Simulation summary

1. InSiTe₃ in P3̄1m, Mg-on-In substitution (Mg_In), x_Mg = 25%: rev-vdW-DF2 calculated maximum bandgap in the neighbourhood of the Fermi energy 0.236 eV, calculated occupied-unoccupied gap 0.000 eV
2. ordered Ga₀.₇₅Al₀.₂₅P₀.₂₅Sb₀.₇₅ in Amm2, Se-on-Sb substitution (Se_Sb) (next to 4 Ga), sublattice concentration 1/12: PBEsol (remark: doubtful) ΔE_sub -0.39 eV
3. ordered GaSe₀.₁₂₅S₀.₈₇₅ in Cm: vdW-DF2 calculated band gap Eg 1.34 eV
4. FeRh₄Si₂ in R3̄m, (0001) face, slab thickness = 19.9 Å: HSE06 calculated band gap Eg 0.00 eV
5. Mg₂Rh₅GaB₂ in P4/mbm, In-on-Ga substitution (In_Ga), sublattice concentration 1/4: r2SCAN ΔE_sub 1.03 eV
6. SrPd₂In in P6₃/mmc: HSE06 (remark: doubtful: it includes the strain energy of another functional's geometry) ΔHf -0.79 eV/atom
7. KCaClBr2 in Cmcm, (110) surface, 12.1 Å film: r2SCAN+D3(BJ)-ATM electron affinity (EA) 1.96 eV
8. KAsF₆ in R3̄m, (112̄0) face, slab thickness = 15.0 Å: HISS valence band maximum below the vacuum level 12.26 eV
9. alpha″-Fe₈N, (101) face, slab thickness = 16.5 Å: MEAM (force field) E_surf 2.00 J m-2
10. Zr4Mn in I4/m, (100) surface, 11.7 Å film: HSE06 E_vac − EF 3.49 eV
11. Fe₃Pt₂, thin (001)-oriented layer, roughly 9 Å in thickness, a {100} face of the cubic parent, outermost iron substituted with ruthenium: PBEsol mean nearest-neighbour distance 2.661 Å, vertical distance between the top and bottom atoms 7.687 Å, shortest interatomic distance between a substituted site and the remainder of the film 2.708 Å
12. Rb₂VBr₆ in Fm3̄m, neutral He interstitial defect (Heᵢ), calculated in a cell of 36 atoms: HSE06 net spin magnetisation per cell 4 Bohr magnetons, maximum local spin moment 1.142 Bohr magnetons